First-principles data

We ran r2SCAN meta-GGA on an O atom (bonded to 1 In and 2 Ga; 3.19 Å from the defect) at an O vacancy holding one H (charge -1; as H on metal; the missing O was bonded to 2 In and 1 Ga; nearest metals Ga at 1.7 Å, In at 2.3 Å, In at 2.4 Å, Ga at 3.1 Å and In at 3.2 Å) in amorphous oxide of In and Ga in the atomic ratio 1:1 (remark: such values missed their lab check; a learned potential made the glass; metals trap two of the electrons, and in HSE06 such forms are almost never as stable as charge +1) and found that its ¹⁷O quadrupole coupling C_Q (eQV_zz/h) is 4.32 MHz and its electric-field-gradient (EFG) asymmetry η is 0.56.

We ran LAK on r2SCAN geometries on an O atom (bonded to 1 In and 2 Ga; 3.12 Å from the defect) at interstitial H (charge +1; as a hydroxyl; nearest metals Ga at 2.5 Å, In at 2.5 Å, In at 2.5 Å, Zn at 2.7 Å and In at 3.3 Å) in amorphous indium gallium zinc oxide with an atomic ratio of In:Ga:Zn = 4:1:1 (remark: such values missed their lab check; a learned potential made the glass; the sign means little, as η is near 1) and found that its ¹⁷O quadrupole coupling C_Q (eQV_zz/h) is 4.06 MHz.

We ran RPBE on H at the symmetric (10-13)[1-210] tilt GB in Ru (hcp) (1.5 solute atoms per nm²) (remark: the same calculation in r2SCAN missed its lab check) and found that its solute segregation energy from its most stable site in bulk Ru to the most favourable segregation site (negative for exothermic segregation) is -0.22 eV.

We ran r2SCAN meta-GGA on D024 HfPd3 [P63/mmc] (r2SCAN structure) and found that its ρ₀λ product along a (constant mean free path approximation) is 45.4 ×10⁻¹⁶ Ω m², its ρλ along the c axis at constant λ is 26.9 ×10⁻¹⁶ Ω m² and its ρλ product (constant mean free path, from the direction-averaged conductivity) is 36.9 ×10⁻¹⁶ Ω m².

We ran ωB97M-V//PBE0-D3(BJ) on the gas-phase reaction CHCCHCCHCHO → CHCCCCHCHO + H (remark: not checked against measurements) and found that its enthalpy change for the reaction at 298 K is 341.8 kJ/mol.

When the surface reaction HCl(ads) → Cl(ads) + H(ads) on tetragonal MoSi2(112) (Si-terminated, O precoverage 14.5 nm⁻²) (1.24 nm² cell) is calculated with optB88-vdW//rev-vdW-DF2 (remark: the same calculation in rev-vdW-DF2 missed its lab check on clean surfaces' barriers; the surface itself rearranges; the layer has a lower arrangement that the search missed; the layer rearranges into a higher form than its reference, and a lower one may exist; may include a further rebuilding of the surface), the E_a from the adsorbed reactant is 0.50 eV.

We ran rev-vdW-DF2 on the transition state for diffusion of C into the Co/Si-terminated CoSi2(110) surface (1.2 C atoms/nm², between its most stable site on the surface and that up to 2.15 Å deep) and found that its maximum atomic displacement d_max in the host is 1.27 Å and its elastic energy of the host crystal is 1.31 eV.

We ran rev-vdW-DF2 on the band of the Si-H stretch of SiH bonded to Ge and two Si (one mode per cell) at the reacting site after the step Si2H6(g) → Si2H5* + H* (at the two atoms of one dimer (bare Si and bare Si)) on clean Si0.75Ge0.25(001)-2×1 (2.4 nm² cell) (remark: not checked against measurements; the product may have lower forms) and found that its I_IR per cell (E ⊥ surface) is 11 km/mol.

When an adlayer of atomic N on Si-terminated NiSi2(111) (1.15 nm² cell) is calculated with optB88-vdW//rev-vdW-DF2 (remark: not checked against measurements; the surface itself rearranges; may be far too high, as forms that rebuild the surface were set aside), the average formation energy per adsorbate with respect to N2 gas, 9.5 adsorbates/nm² is -0.33 eV.

We ran harmonic transition-state theory on rev-vdW-DF2 on the reaction Rh(chd)* + O* → Rh(cyclo[CH2CHCHCHCHCH])* + OH* on Rh(211) (chd: 1,3-cyclohexadiene) (remark: this method missed its lab check on barriers) and found that its log10 k_fwd (s⁻¹ per site, unit coverages) at 200 °C is 0.6, its log10 k_fwd (s⁻¹ per site, unit coverages) at 300 °C is 2.9, its log10 k_fwd (s⁻¹ per site, unit coverages) at 400 °C is 4.5 and its log10 of the reverse rate constant in s⁻¹ at 300 °C, per site at unit coverages is -1.7.

When the dissociative attachment process e + WO2Cl → Cl + WO2⁻ in the gas phase is calculated with CCSD(T)//ωB97X-D3(BJ) (remark: not checked against measurements; some of this molecule's thresholds have a large triples correction; spin-contaminated), the thermodynamic energy threshold E_thr at 0 K is 2.69 eV.

When an unsupported 4-cation-layer Hf0.5Zr0.5O2 (010) slab cleaved from the monoclinic P21/c phase (Hf and Zr in alternate planes, bare) is calculated with r2SCAN+rVV10 (remark: not checked against measurements; the film left that phase as it relaxed, and what it became depends on the search), the avg. cation Bader charge, cation layer no. 1 from surface, avg. of both faces is 2.62 e and the avg. cation Bader charge, cation layer no. 2 from surface, avg. of both faces is 2.65 e.

When a rhodium substitutional on titanium in tetragonal barium titanium oxide [P4mm] is calculated with DD-RSH-CAM (remark: the perfect host is probably unstable at 0 K; the carriers may be the host's own; a charge may not be stable; a further charge may be stable), the maximum stable charge state is 3 e.

When one He atom in a-HfAl2O5 (at one cell's bottleneck, in a ring of 2 Al, 2 Hf and 4 O atoms, centred 1.59 Å from the nearest atom of the undisturbed glass, closest contact He to O 1.99 Å) is calculated with PBE0-D3(BJ) on r2SCAN+rVV10 geometries (remark: not checked against measurements; a learned potential made the glass), the permeation activation energy E_P (maximum along the most favorable pathway through the glass, measured from the free gas) is 1.69 eV and the diffusion activation energy E_D (maximum along the most favourable pathway through the glass, measured from the most stable site) is 1.43 eV.

When an O atom (bonded to 1 In and 2 Ga; 3.75 Å from the defect) at interstitial H (charge -1; as a hydroxyl; nearest metals Zn at 2.5 Å, In at 2.7 Å, Ga at 2.9 Å, In at 3.0 Å and In at 3.0 Å) in amorphous InGaZnO4 quenched at 270 K/ps is calculated with LAK on r2SCAN geometries (remark: such values missed their lab check; a learned potential made the glass; it may ionize in a larger cell; metals trap two of the electrons, and in HSE06 such forms are almost never as stable as charge +1), the ¹⁷O quadrupole coupling C_Q (eQV_zz/h) is 4.46 MHz.

When vanadium (V, which isn't a vacancy) on Zn's site in wurtzite ZnO [P63mc] (charge +2, spin 1/2, about Cs symmetry, nucleus: O with 1 V at 1.81 Å and 3 Zn at 2.09 to 2.13 Å, 1.81 Å from the atom with the most spin, mean of 2 alike) is calculated with r2SCAN on HSE06 geometries (remark: in a test radical the isotropic part was over 25% off the all-electron value), the isotropic hyperfine interaction with the oxygen-17 nucleus is 0.50 MHz and the anisotropic ¹⁷O hyperfine coupling constant b (A∥ = a + 2b) is -5.86 MHz.